[LAK on r2SCAN geometries] amorphous phase of InGaZnO4 (270 K/ps quench), Ga atom (bonded to 3 O; to 4 O without the defect; 1.80 Å from the defect) at an O vacancy (charge 0; the missing O was bonded to 2 Ga and 1 Zn; nearest metals Zn at 1.6 Å, Ga at 1.8 Å, Ga at 1.8 Å, Zn at 3.2 Å and In at 3.4 Å) (remark: such values missed their lab check; a learned potential made the glass): ⁷¹Ga quadrupole coupling constant (C_Q) = 14.9 MHz